{"compound": "one additional F atom incorporated in an amorphous Ta36Si14N50 matrix", "system": "mean over cells, most stable site half filled in equilibrium with ideal F2 gas", "method": "r²SCAN", "remark": "not checked against measurements; a cell of the glass isn't fully settled; a learned potential made the glass", "log10 of the gas pressure in bar (25 °C)": -128.5, "log10 of the gas pressure in bar (100 °C)": -100.9, "log10 of the gas pressure in bar (400 °C)": -52.0}
{"compound": "one additional O atom incorporated in an amorphous W2N matrix", "system": "mean over cells, most stable site half filled in equilibrium with ideal triplet O2 gas", "method": "PBEsol on rescaled r2SCAN geometries", "remark": "not checked against measurements; a cell of the glass isn't fully settled; a learned potential made the glass", "log10 of the gas pressure in bar (25 °C)": -92.9, "log10 of the gas pressure in bar (100 °C)": -72.3, "log10 of the gas pressure in bar (400 °C)": -35.8}
{"compound": "one additional N atom incorporated in an amorphous Ta36Si14N50 matrix", "system": "mean over cells, most stable site half filled in equilibrium with ideal N2 gas", "method": "r²SCAN", "remark": "not checked against measurements; the glass itself settled at a site, which makes this unsure; a cell of the glass isn't fully settled; a learned potential made the glass", "log10 of the gas pressure in bar (25 °C)": -51.3, "log10 of the gas pressure in bar (100 °C)": -39.1, "log10 of the gas pressure in bar (400 °C)": -17.5}
{"compound": "one additional Cl atom incorporated in an amorphous Ta2N matrix", "system": "mean over cells, most stable site half filled in equilibrium with ideal Cl2 gas", "method": "PBEsol on rescaled r2SCAN geometries", "remark": "not checked against measurements; the glass itself settled at a site, which makes this unsure; a most stable site has a host atom moved to another place, and a lower one may have been missed; a cell of the glass isn't fully settled; a learned potential made the glass", "log10 of the gas pressure in bar (25 °C)": -20.1, "log10 of the gas pressure in bar (100 °C)": -14.2, "log10 of the gas pressure in bar (400 °C)": -3.9}
{"compound": "one additional Cl atom incorporated in an amorphous Ti37Al27C36 matrix", "system": "mean over cells, most stable site half filled in equilibrium with ideal Cl2 gas", "method": "PBEsol on rescaled r2SCAN geometries", "remark": "not checked against measurements; a site's energy may be too low, if the glass itself settled; a most stable site has a host atom moved to another place, and a lower one may have been missed; a learned potential made the glass", "log10 of the gas pressure in bar (25 °C)": -17.0, "log10 of the gas pressure in bar (100 °C)": -11.8, "log10 of the gas pressure in bar (400 °C)": -2.7}
{"compound": "one additional H atom incorporated in an amorphous TiSi matrix", "system": "mean over cells, most stable site half filled in equilibrium with ideal H2 gas", "method": "r²SCAN", "remark": "not checked against measurements; a learned potential made the glass", "log10 of the gas pressure in bar (25 °C)": -8.5, "log10 of the gas pressure in bar (100 °C)": -5.4, "log10 of the gas pressure in bar (400 °C)": 0.2}
{"compound": "an extra Cl atom in amorphous WN", "system": "mean over cells, most stable site half filled in equilibrium with ideal Cl2 gas", "method": "PBEsol on rescaled r2SCAN geometries", "remark": "not checked against measurements; a most stable site has a host atom moved to another place, and a lower one may have been missed; the glass itself settled at a site, which makes this unsure; a learned potential made the glass", "log10 of the gas pressure in bar (25 °C)": 8.4, "log10 of the gas pressure in bar (100 °C)": 8.6, "log10 of the gas pressure in bar (400 °C)": 8.8}
{"compound": "one additional Cl atom incorporated in an amorphous WSi2 matrix", "system": "mean over cells, most stable site half filled in equilibrium with ideal Cl2 gas", "method": "r²SCAN", "remark": "not checked against measurements; the glass itself settled at a site, which makes this unsure; a site's energy may be too low, if the glass itself settled; a most stable site has a host atom moved to another place, and a lower one may have been missed; a learned potential made the glass", "log10 of the gas pressure in bar (25 °C)": 34.1, "log10 of the gas pressure in bar (100 °C)": 29.2, "log10 of the gas pressure in bar (400 °C)": 20.3}